Relaxed structures from a DFT study of an O vacancy near the interface of nitrided SiO2 on the polar faces of 4H-SiC

They can include metastable forms and reference structures, such as a clean host or a free molecule. Learned potentials proposed many of the starting structures, and made any amorphous part.

A reaction's end (C83H5N13O62Si122), relaxed in r2SCAN:
285
Lattice="11.0972 0 0 -0.4268 11.089 0 -0.4669 -0.38 26.8402" pbc="T T T"
C 7.979 0.705 0.562
C 2.032 2.056 0.706
C 3.29 7.285 0.739
C 0.171 7.945 0.68
C 10.13 2.933 0.814
N 5.005 1.386 0.934
C 1.208 5.063 0.874
C 6.313 6.616 0.876
N 8.366 8.799 0.904
N 5.395 9.573 0.9
N 2.446 10.249 0.948
N 10.541 10.973 0.912
N 7.101 3.616 1.002
N 4.193 4.303 0.959
N 9.224 5.827 1.005
Si 9.725 1.134 1.327
Si 1.984 8.549 1.328
Si 10.035 9.295 1.314
Si 7.093 10.016 1.278
Si 1.576 0.326 1.374
Si 6.678 1.915 1.368
Si 3.761 2.603 1.36
Si 0.767 3.332 1.429
Si 5.85 4.823 1.398
Si 2.939 5.519 1.446
Si 8.025 7.095 1.434
Si 5.015 7.873 1.371
Si 4.134 10.766 1.38
Si 8.773 4.133 1.45
Si -0.175 6.25 1.469
C 9.678 1.138 3.228
C 1.979 8.505 3.234
C 10.119 9.247 3.225
C 7.122 10.037 3.205
C 1.575 0.387 3.26
C 6.705 1.865 3.256
C 3.709 2.606 3.26
C 0.745 3.338 3.297
C 8.831 4.095 3.313
C 5.851 4.848 3.289
C 2.877 5.568 3.311
C -0.128 6.294 3.321
C 7.983 7.071 3.304
C 4.968 7.803 3.261
C 4.132 10.747 3.266
Si 6.268 0.151 3.893
Si 3.283 0.885 3.9
Si 0.296 1.612 3.894
Si 8.403 2.36 3.901
Si 5.424 3.11 3.897
Si 2.45 3.836 3.922
Si 10.546 4.567 3.93
Si 7.55 5.339 3.928
Si 4.578 6.074 3.92
Si 1.584 6.793 3.914
Si 9.687 7.546 3.922
Si 6.692 8.308 3.887
Si 3.691 9.024 3.893
Si 0.715 9.746 3.883
Si 8.831 10.494 3.862
C 6.271 0.146 5.794
C 3.286 0.885 5.795
C 0.297 1.615 5.786
C 8.409 2.358 5.793
C 5.429 3.105 5.791
C 2.444 3.841 5.806
C 10.548 4.577 5.81
C 7.554 5.332 5.811
C 4.577 6.07 5.807
C 1.584 6.799 5.806
C 9.688 7.544 5.807
C 6.693 8.291 5.79
C 3.7 9.018 5.795
C 0.723 9.745 5.782
C 8.832 10.487 5.767
Si 1.578 0.379 6.405
Si 9.687 1.117 6.402
Si 6.703 1.869 6.421
Si 3.726 2.61 6.416
Si 0.733 3.342 6.415
Si 8.831 4.092 6.413
Si 5.849 4.832 6.429
Si 2.872 5.57 6.422
Si -0.129 6.311 6.42
Si 7.977 7.057 6.428
Si 4.989 7.793 6.427
Si 2.001 8.522 6.433
Si 10.115 9.266 6.421
Si 7.125 10.008 6.418
Si 4.136 10.74 6.424
C 1.583 0.373 8.286
C 9.689 1.112 8.282
C 6.705 1.871 8.313
C 3.733 2.611 8.296
C 0.735 3.344 8.297
C 8.827 4.096 8.287
C 5.848 4.829 8.318
C 2.876 5.569 8.302
C -0.134 6.315 8.297
C 7.981 7.051 8.321
C 4.991 7.785 8.319
C 2.002 8.518 8.331
C 10.118 9.268 8.315
C 7.126 10.003 8.312
C 4.138 10.736 8.32
Si -0.118 -0.098 8.942
Si 7.986 0.637 8.941
Si 4.997 1.375 8.945
Si 2.034 2.087 8.893
Si 10.093 2.845 8.875
Si 7.131 3.6 8.943
Si 1.163 5.102 8.898
Si 9.267 5.811 8.941
Si 8.412 8.779 8.948
Si 4.144 4.335 8.953
Si 6.272 6.554 8.951
Si 3.287 7.287 8.963
Si 0.29 8.029 8.96
Si 5.42 9.503 8.953
Si 2.428 10.243 8.96
C 10.087 2.842 10.726
C -0.109 -0.09 10.848
C 7.99 0.64 10.84
C 4.995 1.374 10.84
C 2.045 2.075 10.755
C 7.14 3.604 10.838
C 1.166 5.112 10.76
C 9.273 5.807 10.844
C 6.277 6.551 10.848
C 8.417 8.785 10.843
C 4.149 4.335 10.862
C 3.281 7.277 10.87
C 0.28 8.024 10.87
C 5.417 9.49 10.854
C 2.424 10.237 10.871
Si 0.733 3.341 11.162
Si 9.71 1.15 11.448
Si 6.702 1.879 11.449
Si 8.867 4.07 11.449
Si 7.992 7.054 11.448
Si 1.59 0.401 11.507
Si 3.706 2.607 11.467
Si 5.867 4.828 11.487
Si 2.847 5.546 11.495
Si -0.12 6.282 11.498
Si 4.988 7.757 11.501
Si 1.987 8.503 11.493
Si 10.12 9.287 11.487
Si 7.123 10.005 11.464
Si 4.143 10.733 11.466
C 0.736 3.333 12.887
C 6.689 1.888 13.319
C 8.003 7.063 13.315
C 9.728 1.176 13.35
C 3.691 2.617 13.376
C 8.904 4.055 13.371
C 5.908 4.836 13.403
C 2.828 5.508 13.43
C 4.973 7.726 13.423
C 1.974 8.493 13.377
C 10.118 9.319 13.399
C 7.117 10.012 13.351
C 4.142 10.717 13.354
C 1.593 0.422 13.497
C -0.124 6.259 13.453
Si 6.262 0.161 13.95
Si 0.362 1.844 13.911
Si 8.409 2.363 13.942
Si 2.217 3.742 13.899
Si -0.37 4.389 13.914
Si 7.666 5.336 13.937
Si 3.691 8.99 13.933
Si 3.335 0.891 14.001
Si 5.426 3.13 13.995
Si 9.682 7.59 13.97
Si 6.702 8.268 13.983
Si 8.809 10.558 13.962
Si 4.552 5.965 14.062
Si 1.574 6.741 14.082
Si 0.725 9.75 14.08
C 0.742 3.306 15.209
H 6.713 8.262 15.465
O 3.634 0.963 15.625
O 8.387 2.193 15.584
O 7.958 5.46 15.553
O 3.503 8.954 15.557
O 8.559 10.742 15.601
N 6.308 0.402 15.694
O 4.539 5.67 15.702
N 9.517 7.787 15.684
N 5.379 3.095 15.757
N 0.754 9.437 15.831
N 1.65 6.805 15.857
Si 7.924 0.755 16.213
Si 5.056 1.45 16.281
H 0.728 3.28 16.298
Si 2.154 8.445 16.3
Si 8.993 6.332 16.443
Si 5.005 4.485 16.735
O 10.366 5.454 16.709
Si -0.6 8.782 16.712
Si 0.634 6.256 17.165
O 6.108 5.181 17.712
O 0.058 7.683 17.726
O 7.91 0.871 17.796
O 3.916 3.902 17.832
O 8.213 6.788 17.755
O 2.634 8.421 17.823
O 9.797 9.695 17.85
O 4.882 1.466 17.889
Si 6.864 6.354 18.52
O 1.221 5.655 18.575
Si 3.999 2.549 18.734
O 5.953 7.68 18.718
O 0.275 0.658 18.9
O 2.514 1.984 19.018
Si 7.626 0.378 19.301
O 6.019 10.347 19.346
Si 10.019 10.456 19.254
Si 2.487 8.85 19.358
O 2.077 10.413 19.364
Si 1.73 0.725 19.615
Si 5.543 8.842 19.773
O 8.568 10.803 19.8
O 7.43 5.794 19.92
O 10.157 6.141 19.968
Si 0.693 6.372 19.975
O 3.952 8.774 20.032
O 1.435 7.835 20.07
O 7.436 1.718 20.182
O 4.726 2.719 20.153
O -0.377 9.781 20.593
Si 8.83 5.52 20.683
O 8.863 3.905 20.925
O 1.459 0.803 21.226
O 6.263 8.466 21.169
Si 7.886 2.697 21.403
O 1.143 5.69 21.373
Si 5.086 2.447 21.694
Si 0.223 10.623 21.872
O 6.467 3.267 21.993
O 5.442 0.919 22.13
O 8.734 6.276 22.098
O 7.575 10.505 22.166
O 8.685 1.867 22.549
O 3.761 2.805 22.538
Si 6.672 9.226 22.521
O 10.535 0.025 22.8
O 1.253 9.821 22.842
Si 8.988 0.349 23.034
Si 1.239 5.714 22.98
O 6.346 5.9 23.148
Si 7.772 6.658 23.308
O 5.373 9.721 23.342
O 1.627 4.198 23.373
O 7.543 8.239 23.426
O 2.382 6.739 23.495
Si 5.297 0.15 23.553
O -0.123 6.118 23.75
Si 3.004 3.48 23.785
O 3.738 0.127 23.889
O 4.046 4.613 24.238
Si 2.075 10.235 24.19
Si 5.325 5.56 24.359
O 8.63 0.007 24.594
O 8.512 6.293 24.705
O 6.141 0.846 24.771
O 4.693 7.027 24.759
Si 3.093 7.356 24.808
O 2.7 8.918 24.88
O 2.579 2.462 24.968
Si 10.062 5.995 25.081
O 1.55 0.019 25.17
O -0.084 2.046 25.218
O 8.259 2.357 25.368
O 6.214 4.721 25.42
H 7.164 4.88 25.424
Si 7.591 0.852 25.529
O 10.004 4.412 25.468
Si 1.413 1.565 25.669
Si 9.74 2.855 25.835
O -0.423 7.137 26.101
O 2.557 6.638 26.165
H 0.797 4.692 26.625
H 5.88 6.294 26.637

A reaction's end (C83H5N13O62Si122), relaxed in r2SCAN:
285
Lattice="11.0972 0 0 -0.4268 11.089 0 -0.4669 -0.38 26.8402" pbc="T T T"
C 7.997 0.688 0.545
C 6.244 6.512 0.542
C 2.02 2.062 0.71
C 3.256 7.302 0.714
C 0.21 7.952 0.699
C 10.123 2.948 0.763
C 1.188 5.06 0.843
N 8.348 8.783 0.843
N 4.997 1.374 0.913
N 7.073 3.608 0.913
N 5.394 9.562 0.87
N 2.435 10.248 0.94
N 10.533 10.971 0.885
N 4.161 4.278 0.972
N 9.221 5.819 0.958
Si 7.09 10.004 1.245
Si 1.565 0.327 1.347
Si 9.728 1.137 1.3
Si 6.672 1.887 1.333
Si 7.977 7.058 1.267
Si 5.005 7.843 1.263
Si 10.027 9.286 1.273
Si 3.742 2.584 1.361
Si 0.752 3.333 1.41
Si 8.772 4.133 1.402
Si 5.81 4.802 1.362
Si 2.915 5.517 1.415
Si -0.184 6.253 1.449
Si 1.977 8.558 1.359
Si 4.126 10.752 1.355
C 1.562 0.38 3.241
C 9.675 1.139 3.202
C 6.7 1.861 3.221
C 5.84 4.842 3.244
C 7.936 7.051 3.19
C 4.971 7.778 3.181
C 1.973 8.504 3.242
C 10.103 9.24 3.189
C 7.116 10.03 3.172
C 4.127 10.736 3.242
C 3.699 2.591 3.253
C 0.73 3.336 3.279
C 8.812 4.088 3.269
C 2.858 5.565 3.283
C -0.146 6.285 3.298
Si 6.679 8.294 3.83
Si 8.822 10.489 3.831
Si 6.263 0.142 3.864
Si 3.272 0.87 3.886
Si 0.289 1.607 3.877
Si 8.395 2.355 3.873
Si 5.414 3.099 3.869
Si 2.437 3.83 3.902
Si 10.529 4.56 3.905
Si 7.535 5.336 3.88
Si 4.565 6.067 3.881
Si 1.567 6.789 3.899
Si 9.652 7.535 3.859
Si 3.695 9.009 3.859
Si 0.7 9.742 3.868
C 6.682 8.283 5.747
C 8.823 10.484 5.74
C 6.263 0.142 5.768
C 3.277 0.874 5.78
C 0.288 1.61 5.769
C 8.4 2.354 5.768
C 5.421 3.101 5.765
C 2.433 3.836 5.787
C 10.533 4.569 5.786
C 7.542 5.328 5.771
C 4.566 6.064 5.774
C 1.57 6.792 5.789
C 9.664 7.537 5.76
C 3.699 9.006 5.767
C 0.709 9.739 5.766
Si 1.568 0.372 6.392
Si 9.677 1.113 6.382
Si 6.694 1.864 6.4
Si 3.717 2.604 6.398
Si 0.722 3.338 6.398
Si 8.817 4.088 6.389
Si 5.84 4.828 6.403
Si 2.862 5.565 6.403
Si -0.148 6.307 6.392
Si 7.962 7.051 6.398
Si 4.983 7.785 6.403
Si 1.993 8.515 6.412
Si 10.1 9.257 6.394
Si 7.116 9.999 6.389
Si 4.129 10.732 6.404
C 1.575 0.368 8.274
C 9.679 1.108 8.264
C 6.695 1.866 8.294
C 3.725 2.607 8.281
C 0.726 3.341 8.281
C 8.816 4.093 8.266
C 5.838 4.825 8.297
C 2.868 5.566 8.286
C -0.145 6.313 8.275
C 7.97 7.047 8.297
C 4.983 7.78 8.3
C 1.996 8.514 8.314
C 10.107 9.261 8.293
C 7.116 9.996 8.289
C 4.13 10.73 8.304
Si -0.127 -0.103 8.926
Si 7.976 0.632 8.924
Si 4.988 1.37 8.934
Si 2.026 2.083 8.882
Si 10.084 2.842 8.858
Si 7.121 3.596 8.927
Si 4.135 4.331 8.941
Si 1.154 5.101 8.884
Si 9.257 5.809 8.923
Si 6.263 6.55 8.936
Si 0.282 8.025 8.944
Si 8.401 8.775 8.931
Si 5.411 9.498 8.94
Si 3.279 7.283 8.951
Si 2.421 10.238 8.951
C 2.039 2.073 10.746
C 10.081 2.841 10.71
C 1.16 5.112 10.75
C -0.115 -0.094 10.836
C 7.981 0.638 10.825
C 4.986 1.37 10.833
C 7.131 3.601 10.825
C 9.266 5.806 10.83
C 6.269 6.549 10.836
C 8.408 8.784 10.829
C 5.407 9.489 10.845
C 4.141 4.333 10.856
C 3.274 7.275 10.863
C 0.274 8.022 10.858
C 2.418 10.232 10.868
Si 0.727 3.339 11.152
Si 9.703 1.148 11.433
Si 6.693 1.877 11.443
Si 8.86 4.069 11.435
Si 7.984 7.052 11.438
Si 1.585 0.399 11.505
Si 3.699 2.604 11.466
Si 5.86 4.827 11.481
Si 2.84 5.546 11.497
Si -0.126 6.281 11.491
Si 4.98 7.756 11.496
Si 1.978 8.498 11.495
Si 10.112 9.284 11.477
Si 7.113 10.004 11.456
Si 4.135 10.731 11.47
C 0.733 3.333 12.878
C 9.723 1.176 13.333
C 6.681 1.889 13.316
C 7.996 7.064 13.305
C 7.108 10.016 13.347
C 3.687 2.615 13.381
C 8.899 4.055 13.355
C 5.904 4.838 13.399
C 2.825 5.508 13.447
C 4.966 7.729 13.423
C 1.964 8.488 13.385
C 10.11 9.317 13.391
C 4.136 10.718 13.367
C 1.592 0.421 13.505
C -0.13 6.257 13.453
Si 0.355 1.843 13.903
Si 8.405 2.364 13.928
Si 2.21 3.739 13.899
Si -0.377 4.386 13.905
Si 7.665 5.337 13.931
Si 3.68 8.988 13.944
Si 8.803 10.56 13.948
Si 6.255 0.167 13.963
Si 3.336 0.895 14.029
Si 5.421 3.135 14
Si 9.674 7.589 13.967
Si 6.697 8.27 13.978
Si 4.557 5.969 14.073
Si 1.564 6.734 14.11
Si 0.715 9.748 14.084
C 0.729 3.3 15.2
O 7.971 5.456 15.546
H 6.712 8.262 15.459
O 8.397 2.201 15.569
O 3.484 8.95 15.57
O 8.561 10.747 15.586
N 6.311 0.423 15.713
O 3.652 0.982 15.657
O 4.586 5.697 15.721
N 9.508 7.779 15.683
N 5.381 3.116 15.764
N 0.733 9.435 15.835
N 1.632 6.801 15.899
Si 7.938 0.766 16.207
Si 5.071 1.483 16.324
H 0.71 3.275 16.289
Si 2.132 8.447 16.316
Si 9.015 6.312 16.441
O 10.389 5.444 16.712
Si -0.628 8.787 16.718
Si 5.047 4.508 16.756
Si 0.613 6.273 17.235
O 6.192 5.139 17.733
O 7.963 0.886 17.788
O 8.298 6.731 17.797
O 0.017 7.704 17.757
O 2.582 8.43 17.845
O 9.746 9.71 17.841
O 4.954 1.561 17.948
O 3.956 3.965 17.872
Si 6.94 6.316 18.552
O 6.01 7.646 18.634
O 1.105 5.675 18.689
O 0.355 0.632 18.811
Si 4.048 2.632 18.809
O 2.574 2.001 18.995
Si 10.047 10.485 19.226
Si 7.662 0.396 19.29
O 6.088 10.328 19.304
Si 2.516 8.848 19.39
O 2.16 10.427 19.423
Si 1.785 0.739 19.577
Si 5.604 8.809 19.688
O 9.056 -0.191 19.834
O 7.489 5.802 19.981
O 4.019 8.737 19.971
Si 0.714 6.383 20.142
O 1.472 7.846 20.142
O 7.413 1.734 20.166
O 4.643 2.881 20.29
O 10.171 6.233 20.383
O -0.324 9.804 20.545
O 8.977 3.86 20.935
Si 8.793 5.491 20.898
O 6.368 8.388 21.041
O 1.455 0.873 21.17
Si 7.954 2.674 21.385
O 1.346 5.666 21.461
Si 5.155 2.735 21.824
Si 0.271 10.665 21.815
O 6.623 3.43 21.959
O 5.446 1.19 22.225
O 7.639 10.297 22.279
O 8.354 5.958 22.393
Si 6.551 9.123 22.449
O 8.639 1.742 22.524
O 10.578 0.021 22.742
O 1.331 9.917 22.79
O 4.12 3.399 22.856
O 5.155 9.771 22.929
Si 9.031 0.247 23.038
Si 1.469 5.823 23.068
Si 5.304 0.18 23.476
O 2.54 6.975 23.483
O 7.037 8.028 23.491
O 1.979 4.454 23.716
O 0.039 6.173 23.746
Si 7.684 6.587 23.712
O 3.766 0.271 23.892
Si 3.37 3.795 24.243
Si 2.078 10.403 24.154
H 6.302 3.457 24.38
O 6.571 5.657 24.462
O 8.84 -0.045 24.636
O 6.314 0.422 24.726
O 8.825 6.838 24.8
O 5.701 2.933 24.925
Si 3.087 7.595 24.869
O 2.624 9.124 24.95
O 4.699 7.451 25.049
O 1.529 0.204 25.081
O 4.15 4.941 25.108
Si 10.216 6.107 25.073
O 0.02 2.279 25.191
O 2.761 2.583 25.151
O 8.31 2.285 25.313
O 9.875 4.521 25.374
Si 7.701 0.737 25.502
Si 5.335 6.001 25.47
Si 1.482 1.718 25.668
Si 9.745 2.937 25.774
H 6.055 3.051 25.822
O 2.463 6.793 26.144
O -0.19 7.133 26.149
H 0.775 4.682 26.592

A reaction's end (C83H5N13O62Si122), relaxed in r2SCAN:
285
Lattice="11.0972 0 0 -0.4268 11.089 0 -0.4669 -0.38 26.8402" pbc="T T T"
C 7.997 0.687 0.545
C 6.244 6.511 0.542
C 2.019 2.063 0.71
C 3.256 7.302 0.714
C 0.21 7.952 0.699
C 10.123 2.948 0.763
C 1.188 5.06 0.843
N 8.348 8.783 0.843
N 4.996 1.373 0.912
N 7.073 3.608 0.912
N 5.394 9.561 0.869
N 2.435 10.248 0.94
N 10.533 10.971 0.885
N 4.161 4.278 0.971
N 9.221 5.819 0.958
Si 7.09 10.004 1.245
Si 1.565 0.327 1.347
Si 9.728 1.137 1.3
Si 6.672 1.887 1.332
Si 7.977 7.058 1.267
Si 5.005 7.843 1.262
Si 10.027 9.286 1.274
Si 3.742 2.584 1.361
Si 0.752 3.333 1.411
Si 8.772 4.133 1.401
Si 5.81 4.802 1.361
Si 2.915 5.517 1.415
Si -0.185 6.252 1.45
Si 1.977 8.558 1.359
Si 4.126 10.752 1.355
C 1.562 0.38 3.241
C 9.675 1.139 3.202
C 6.7 1.861 3.221
C 5.84 4.842 3.243
C 7.936 7.051 3.19
C 4.971 7.777 3.181
C 1.973 8.504 3.242
C 10.104 9.239 3.189
C 7.116 10.03 3.172
C 4.127 10.736 3.242
C 3.698 2.59 3.253
C 0.729 3.336 3.279
C 8.812 4.088 3.269
C 2.858 5.565 3.282
C -0.146 6.285 3.298
Si 6.679 8.294 3.83
Si 8.822 10.489 3.831
Si 6.263 0.142 3.864
Si 3.272 0.869 3.886
Si 0.288 1.607 3.877
Si 8.395 2.355 3.873
Si 5.414 3.099 3.869
Si 2.437 3.83 3.902
Si 10.528 4.56 3.905
Si 7.535 5.335 3.88
Si 4.565 6.067 3.881
Si 1.567 6.789 3.899
Si 9.651 7.535 3.859
Si 3.695 9.009 3.859
Si 0.7 9.742 3.868
C 6.682 8.283 5.747
C 8.823 10.484 5.74
C 6.263 0.142 5.768
C 3.277 0.874 5.78
C 0.288 1.61 5.769
C 8.4 2.354 5.768
C 5.421 3.101 5.764
C 2.433 3.836 5.787
C 10.533 4.569 5.786
C 7.542 5.328 5.771
C 4.566 6.064 5.773
C 1.57 6.792 5.789
C 9.664 7.537 5.76
C 3.699 9.006 5.767
C 0.709 9.739 5.766
Si 1.568 0.372 6.392
Si 9.677 1.113 6.382
Si 6.694 1.864 6.4
Si 3.717 2.604 6.398
Si 0.722 3.338 6.398
Si 8.817 4.088 6.389
Si 5.84 4.828 6.403
Si 2.862 5.565 6.403
Si -0.148 6.306 6.393
Si 7.962 7.051 6.398
Si 4.983 7.785 6.403
Si 1.993 8.515 6.412
Si 10.099 9.257 6.394
Si 7.116 9.999 6.389
Si 4.129 10.731 6.404
C 1.575 0.368 8.274
C 9.679 1.108 8.264
C 6.695 1.866 8.294
C 3.725 2.607 8.281
C 0.726 3.341 8.281
C 8.816 4.093 8.266
C 5.838 4.825 8.297
C 2.868 5.566 8.286
C -0.145 6.313 8.275
C 7.97 7.047 8.297
C 4.983 7.78 8.3
C 1.996 8.514 8.314
C 10.107 9.261 8.293
C 7.116 9.996 8.289
C 4.13 10.73 8.304
Si -0.127 -0.104 8.927
Si 7.976 0.632 8.924
Si 4.988 1.37 8.934
Si 2.026 2.083 8.882
Si 10.083 2.842 8.858
Si 7.121 3.596 8.927
Si 4.135 4.331 8.941
Si 1.154 5.101 8.884
Si 9.257 5.809 8.923
Si 6.263 6.55 8.936
Si 0.282 8.025 8.944
Si 8.401 8.775 8.931
Si 5.411 9.498 8.94
Si 3.279 7.283 8.951
Si 2.421 10.238 8.951
C 2.039 2.072 10.747
C 10.08 2.841 10.71
C 1.16 5.112 10.75
C -0.115 -0.094 10.836
C 7.981 0.638 10.825
C 4.986 1.37 10.833
C 7.131 3.601 10.825
C 9.265 5.806 10.83
C 6.269 6.549 10.836
C 8.408 8.784 10.83
C 5.407 9.489 10.846
C 4.141 4.333 10.857
C 3.274 7.275 10.863
C 0.274 8.022 10.858
C 2.418 10.232 10.868
Si 0.727 3.339 11.152
Si 9.703 1.148 11.433
Si 6.693 1.877 11.443
Si 8.859 4.069 11.435
Si 7.984 7.052 11.438
Si 1.585 0.398 11.505
Si 3.699 2.604 11.466
Si 5.86 4.827 11.481
Si 2.84 5.546 11.497
Si -0.126 6.281 11.491
Si 4.98 7.756 11.496
Si 1.978 8.498 11.495
Si 10.113 9.284 11.477
Si 7.113 10.004 11.456
Si 4.135 10.731 11.47
C 0.733 3.333 12.878
C 9.723 1.176 13.333
C 6.681 1.889 13.316
C 7.996 7.064 13.306
C 7.108 10.016 13.347
C 3.687 2.615 13.381
C 8.899 4.055 13.356
C 5.904 4.838 13.4
C 2.825 5.508 13.447
C 4.966 7.728 13.423
C 1.964 8.487 13.385
C 10.11 9.317 13.392
C 4.135 10.718 13.367
C 1.592 0.421 13.505
C -0.13 6.257 13.453
Si 0.355 1.842 13.903
Si 8.405 2.364 13.928
Si 2.21 3.739 13.9
Si -0.377 4.386 13.905
Si 7.665 5.337 13.931
Si 3.681 8.988 13.944
Si 8.803 10.56 13.948
Si 6.255 0.167 13.963
Si 3.336 0.894 14.029
Si 5.421 3.135 14
Si 9.674 7.589 13.968
Si 6.697 8.27 13.978
Si 4.557 5.969 14.073
Si 1.563 6.734 14.11
Si 0.715 9.748 14.084
C 0.728 3.3 15.2
O 7.971 5.457 15.546
H 6.712 8.263 15.459
O 8.396 2.202 15.569
O 3.484 8.949 15.57
O 8.561 10.747 15.586
N 6.311 0.423 15.713
O 3.652 0.982 15.657
O 4.585 5.697 15.721
N 9.508 7.779 15.684
N 5.381 3.117 15.764
N 0.734 9.434 15.836
N 1.632 6.8 15.899
Si 7.937 0.766 16.207
Si 5.071 1.483 16.324
H 0.71 3.275 16.289
Si 2.133 8.444 16.316
Si 9.015 6.312 16.442
O 10.388 5.443 16.713
Si -0.627 8.787 16.718
Si 5.047 4.508 16.756
Si 0.613 6.272 17.235
O 6.191 5.14 17.734
O 7.962 0.886 17.788
O 8.297 6.732 17.797
O 0.018 7.703 17.757
O 2.586 8.423 17.845
O 9.749 9.711 17.841
O 4.954 1.561 17.948
O 3.955 3.965 17.872
Si 6.939 6.317 18.552
O 6.009 7.647 18.634
O 1.106 5.674 18.689
O 0.351 0.636 18.815
Si 4.047 2.631 18.809
O 2.573 2 18.994
Si 10.046 10.486 19.227
Si 7.66 0.398 19.29
O 6.085 10.33 19.304
Si 2.516 8.847 19.388
O 2.156 10.425 19.412
Si 1.785 0.739 19.575
Si 5.603 8.81 19.689
O 9.053 -0.192 19.834
O 7.488 5.803 19.981
O 4.018 8.74 19.971
Si 0.713 6.383 20.142
O 1.472 7.846 20.142
O 7.413 1.736 20.166
O 4.642 2.88 20.291
O 10.17 6.233 20.382
O -0.325 9.806 20.547
O 8.977 3.861 20.935
Si 8.793 5.492 20.898
O 6.368 8.389 21.041
O 1.463 0.87 21.17
Si 7.953 2.676 21.385
O 1.345 5.667 21.461
Si 5.155 2.735 21.824
Si 0.271 10.666 21.816
O 6.622 3.433 21.958
O 5.45 1.191 22.226
O 7.641 10.297 22.279
O 8.354 5.959 22.392
Si 6.553 9.124 22.449
O 8.634 1.743 22.526
O 10.578 0.03 22.74
O 1.327 9.915 22.793
O 4.121 3.398 22.857
O 5.156 9.771 22.928
Si 9.031 0.249 23.038
Si 1.469 5.823 23.068
Si 5.304 0.18 23.475
O 2.539 6.976 23.483
O 7.038 8.028 23.491
O 1.98 4.453 23.715
O 0.039 6.172 23.746
Si 7.684 6.587 23.712
O 3.765 0.271 23.887
Si 3.369 3.795 24.243
Si 2.078 10.403 24.155
H 6.305 3.448 24.377
O 6.57 5.656 24.458
O 8.841 -0.044 24.637
O 6.313 0.421 24.726
O 8.824 6.836 24.801
O 5.702 2.932 24.928
Si 3.087 7.595 24.869
O 2.627 9.125 24.95
O 4.699 7.45 25.047
O 1.53 0.204 25.082
O 4.149 4.94 25.108
Si 10.216 6.107 25.073
O 0.019 2.278 25.191
O 2.76 2.583 25.151
O 8.309 2.285 25.314
O 9.876 4.52 25.373
Si 7.701 0.737 25.503
Si 5.335 6 25.469
Si 1.481 1.718 25.669
Si 9.745 2.937 25.774
H 6.058 3.055 25.823
O 2.463 6.794 26.144
O -0.19 7.133 26.149
H 0.774 4.681 26.592
